When Ti3Ta3Ge4 [Amm2] is calculated with PET-OMat-S (machine-learned potential), the E_f is -0.55 eV/atom.